{"formula": "Ni3Pt2", "sg": "Pm", "xc": "r2SCAN", "mean Bader basin volume (Ni) [Å³]": 10.5, "mean Bader basin volume (Pt) [Å³]": 16.2}
{"formula": "bismuth tin telluride BiSn4Te3", "sg": "I4/mmm", "xc": "r2SCAN+rVV10", "mean Bader basin volume (Bi) [Å³]": 35.0, "mean Bader basin volume (Sn) [Å³]": 26.3, "mean Bader basin volume (Te) [Å³]": 36.8}
{"formula": "CaLaCu4 intermetallic", "sg": "Immm", "xc": "r2SCAN", "mean Bader basin volume (Ca) [Å³]": 14.2, "mean Bader basin volume (La) [Å³]": 22.8, "mean Bader basin volume (Cu) [Å³]": 20.8}
{"formula": "Ti6Mn5Ir", "sg": "Immm", "xc": "r2SCAN", "mean Bader basin volume (Ti) [Å³]": 9.9, "mean Bader basin volume (Mn) [Å³]": 16.3, "mean Bader basin volume (Ir) [Å³]": 23.5}
{"formula": "Ni5As", "sg": "C2/m", "xc": "r2SCAN", "mean Bader basin volume (Ni) [Å³]": 10.4, "mean Bader basin volume (As) [Å³]": 13.8}
{"formula": "PdSn3 intermetallic", "sg": "Cmce", "xc": "r2SCAN", "mean Bader basin volume (Pd) [Å³]": 19.8, "mean Bader basin volume (Sn) [Å³]": 24.0}
{"formula": "Cl3 O1 V1", "sg": "Pnma", "xc": "r2SCAN+rVV10", "mean Bader basin volume (V) [Å³]": 8.6, "mean Bader basin volume (O) [Å³]": 18.5, "mean Bader basin volume (Cl) [Å³]": 32.2}
{"formula": "chromium iron boride Cr2FeB2", "sg": "P4/mbm", "xc": "r2SCAN", "mean Bader basin volume (Cr) [Å³]": 8.6, "mean Bader basin volume (Fe) [Å³]": 9.9, "mean Bader basin volume (B) [Å³]": 8.4}
{"formula": "LaMgAu2Al2 intermetallic", "sg": "P-3m1", "xc": "r2SCAN", "mean Bader basin volume (La) [Å³]": 23.6, "mean Bader basin volume (Mg) [Å³]": 5.9, "mean Bader basin volume (Au) [Å³]": 35.7, "mean Bader basin volume (Al) [Å³]": 12.5}
{"formula": "barium magnesium cadmium fluoride BaMgCdF6", "sg": "Imma", "xc": "r2SCAN", "mean Bader basin volume (Ba) [Å³]": 24.5, "mean Bader basin volume (Mg) [Å³]": 4.3, "mean Bader basin volume (Cd) [Å³]": 14.1, "mean Bader basin volume (F) [Å³]": 14.2}
{"formula": "nickel rhodium selenide Ni2RhSe4", "sg": "Imma", "xc": "r2SCAN", "mean Bader basin volume (Ni) [Å³]": 12.5, "mean Bader basin volume (Rh) [Å³]": 15.0, "mean Bader basin volume (Se) [Å³]": 21.9}
{"formula": "lanthanum palladium silver antimonide La2Pd4AgSb3", "sg": "P-4m2", "xc": "r2SCAN", "mean Bader basin volume (La) [Å³]": 23.3, "mean Bader basin volume (Pd) [Å³]": 21.0, "mean Bader basin volume (Ag) [Å³]": 19.7, "mean Bader basin volume (Sb) [Å³]": 24.4}
{"formula": "Sc12Pt6In intermetallic", "sg": "Im-3", "xc": "r2SCAN", "mean Bader basin volume (Sc) [Å³]": 14.1, "mean Bader basin volume (Pt) [Å³]": 31.3, "mean Bader basin volume (In) [Å³]": 46.9}
{"formula": "AgNbTeO6", "sg": "P-31c", "xc": "r2SCAN", "mean Bader basin volume (Ag) [Å³]": 19.0, "mean Bader basin volume (Nb) [Å³]": 9.2, "mean Bader basin volume (Te) [Å³]": 8.7, "mean Bader basin volume (O) [Å³]": 14.4}
{"formula": "Li3Ag3P2S8", "sg": "P1", "xc": "r2SCAN", "mean Bader basin volume (Li) [Å³]": 3.7, "mean Bader basin volume (Ag) [Å³]": 22.1, "mean Bader basin volume (P) [Å³]": 10.5, "mean Bader basin volume (S) [Å³]": 28.7}
{"formula": "Cd1 O3 Se1", "sg": "Pnma", "xc": "r2SCAN", "mean Bader basin volume (Cd) [Å³]": 14.5, "mean Bader basin volume (Se) [Å³]": 13.3, "mean Bader basin volume (O) [Å³]": 13.4}
{"formula": "niobium iron phosphide Nb5Fe4P4", "sg": "I4/m", "xc": "r2SCAN", "mean Bader basin volume (Nb) [Å³]": 14.1, "mean Bader basin volume (Fe) [Å³]": 10.7, "mean Bader basin volume (P) [Å³]": 16.1}
{"formula": "La2Pt4ZnGa3", "sg": "P-4m2", "xc": "r2SCAN", "mean Bader basin volume (La) [Å³]": 21.1, "mean Bader basin volume (Pt) [Å³]": 24.0, "mean Bader basin volume (Zn) [Å³]": 13.6, "mean Bader basin volume (Ga) [Å³]": 14.1}
{"formula": "Fe(BC4N4)2·2H2O", "sg": "I-42d", "xc": "r2SCAN+rVV10", "mean Bader basin volume (Fe) [Å³]": 9.0, "mean Bader basin volume (B) [Å³]": 2.0, "mean Bader basin volume (C) [Å³]": 12.1, "mean Bader basin volume (O) [Å³]": 19.6, "mean Bader basin volume (N) [Å³]": 21.2, "mean Bader basin volume (H) [Å³]": 1.7}
{"formula": "TiRuSn", "sg": "Pnma", "xc": "r2SCAN", "mean Bader basin volume (Ti) [Å³]": 11.0, "mean Bader basin volume (Ru) [Å³]": 20.1, "mean Bader basin volume (Sn) [Å³]": 19.0}
{"formula": "calcium nickel zinc phosphide Ca2NiZn2P3", "sg": "P6_3/mmc", "xc": "r2SCAN", "mean Bader basin volume (Ca) [Å³]": 13.3, "mean Bader basin volume (Ni) [Å³]": 16.4, "mean Bader basin volume (Zn) [Å³]": 13.6, "mean Bader basin volume (P) [Å³]": 25.8}
{"formula": "Br2 Cs2 I4 Te1", "sg": "I4/mmm", "xc": "r2SCAN+rVV10", "mean Bader basin volume (Cs) [Å³]": 40.0, "mean Bader basin volume (Te) [Å³]": 21.6, "mean Bader basin volume (I) [Å³]": 48.2, "mean Bader basin volume (Br) [Å³]": 40.1}
{"formula": "CrPd5As", "sg": "P4/mmm", "xc": "r2SCAN", "mean Bader basin volume (Cr) [Å³]": 11.1, "mean Bader basin volume (Pd) [Å³]": 16.7, "mean Bader basin volume (As) [Å³]": 14.1}
{"formula": "Y8PtAg2 intermetallic", "sg": "C2/m", "xc": "r2SCAN", "mean Bader basin volume (Y) [Å³]": 22.0, "mean Bader basin volume (Pt) [Å³]": 45.0, "mean Bader basin volume (Ag) [Å³]": 40.9}
{"formula": "CrNi9Ga2 intermetallic", "sg": "P4/mmm", "xc": "r2SCAN", "mean Bader basin volume (Cr) [Å³]": 9.5, "mean Bader basin volume (Ni) [Å³]": 11.1, "mean Bader basin volume (Ga) [Å³]": 10.9}
{"formula": "K6P6O18·3H2O", "sg": "P2_1/m", "xc": "r2SCAN", "mean Bader basin volume (K) [Å³]": 19.6, "mean Bader basin volume (H) [Å³]": 2.0, "mean Bader basin volume (P) [Å³]": 3.0, "mean Bader basin volume (O) [Å³]": 17.4}
{"formula": "CaNiAl5 intermetallic", "sg": "P4/mmm", "xc": "r2SCAN", "mean Bader basin volume (Ca) [Å³]": 12.3, "mean Bader basin volume (Ni) [Å³]": 29.2, "mean Bader basin volume (Al) [Å³]": 15.9}
{"formula": "Fe1 Ge1 O6 Sb1", "sg": "P4_2nm", "xc": "r2SCAN+U", "mean Bader basin volume (Fe) [Å³]": 7.5, "mean Bader basin volume (Ge) [Å³]": 6.1, "mean Bader basin volume (Sb) [Å³]": 8.9, "mean Bader basin volume (O) [Å³]": 12.0}
{"formula": "niobium fluoride NbF5", "sg": "C2/m", "xc": "r2SCAN+rVV10", "mean Bader basin volume (Nb) [Å³]": 8.7, "mean Bader basin volume (F) [Å³]": 14.2}
{"formula": "mercury cobalt plutonium oxide HgCoPu2O8", "sg": "Cmmm", "xc": "r2SCAN+U", "mean Bader basin volume (Hg) [Å³]": 18.0, "mean Bader basin volume (Co) [Å³]": 9.7, "mean Bader basin volume (Pu) [Å³]": 14.5, "mean Bader basin volume (O) [Å³]": 13.1}
{"formula": "YMn3Ge2", "sg": "C2/m", "xc": "r2SCAN", "mean Bader basin volume (Y) [Å³]": 16.1, "mean Bader basin volume (Mn) [Å³]": 14.0, "mean Bader basin volume (Ge) [Å³]": 23.3}
{"formula": "kagome Fe3Sn2", "xc": "r2SCAN", "mean Bader basin volume (Fe) [Å³]": 12.7, "mean Bader basin volume (Sn) [Å³]": 21.9}